Compound; Space group; Method; Result
hexagonal GdHgPb; P6_3/mmc, hexagonal; MACE-MPA-0 (machine-learned potential); formation energy from the elements -0.32 eV per atom
trigonal GaY3N4; P3m1, trigonal; revPBE; calculated VBM–CBM gap 0.82 eV